DFT results

L10 FeNi (+4.5% [001]/[110] shear strain) was studied in HSE, where its theoretical band gap equals 0.00 eV.